O vacancy in the vicinity of the a-InGaZnO₄/a-SiO₂ interface (model no. 2), at a depth of 4.4 Å in amorphous InGaZnO₄ from interface 2, with 1 Ga, 1 In and 1 Zn nearest neighbors by TASK (remark: one site in one model; a metastable level in HSE06; a nearby site is lower; a lower state of another sort isn't counted; the same calculation in HSE06 missed its lab check) -> Fermi level above the amorphous InGaZnO₄ VBM at which charge states +1 and 0 have equal formation energy 1.43 eV
O vacancy decorated with 2 H atoms near the amorphous Al₂O₃/amorphous InGaZnO₄ interface, 1.5 Å from interface 1 on the amorphous InGaZnO₄ side by TASK (remark: one site in one model; the glass itself may hold the carrier; the passivant doesn't stay bonded at the defect; includes a wider rearrangement of the stack; the same calculation in HSE06 missed its lab check) -> Fermi level above the amorphous InGaZnO₄ VBM at which charge states +4 and +2 have equal formation energy 1.58 eV